Calculated properties

With DD-PBE0 on HSE06 geometries, we obtain for the Mo_{i} defect in wurtzite gallium nitride (space group P63mc) (charge +1, spin 1/2, about C3v symmetry, nucleus: Ga with 4 N at 1.92 to 2.00 Å and 1 Mo at 2.69 Å, 2.69 Å from the atom with the most spin, mean of 3 alike) (remark: the sign means little, as η is near 1) a C_Q(⁶⁹Ga) of -15.2 MHz. Calculations on the Vac_{Ga}-Be_{Ga} associate in β-gallium oxide (space group C2/m) (charge -1, spin 1/2, on the Ga site with 4 O at a mean 1.84 Å and the Ga site with 6 O at a mean 2.00 Å, about C1 symmetry, nucleus: Ga with 4 O at 1.81 to 1.85 Å, 4.07 Å from the atom with the most spin) with HSE06 (remark: this charge is never the stable one; the ground state is unsure) yield a C_Q(⁶⁹Ga) of -20.4 MHz, a nuclear quadrupole coupling asymmetry η of 0.36, a spin density integrated over the atom's Voronoi cell of 0.001 electrons and a site-projected net spin of p character (PAW sphere) of 0.001 electrons. With DD-PBE0 on HSE06 geometries, we obtain for the Sn_{Ga}-Li_{Zn} associate in IGZO (InGaZnO4) (space group P2/m) (Ga and Zn ordered in rows, charge +1, spin 1/2, about C1 symmetry, nucleus: Ga with 5 O at 1.85 to 2.12 Å, 1.97 Å from the atom with the most spin) a C_Q(⁶⁹Ga) of 22.8 MHz and a spin density integrated over the atom's Voronoi cell of -0.010 electrons. With DD-PBE0 on HSE06 geometries, we obtain for the Vac_{O}-Ga_{Al} associate in alpha-alumina (charge +1, spin 1/2, about C1 symmetry, nucleus: Ga with 5 O at 1.90 to 2.06 Å, part of the defect and with the most spin) (remark: this charge is never the stable one) a C_Q(⁶⁹Ga) of 20.3 MHz and a spin density integrated over the atom's Voronoi cell of 0.328 electrons.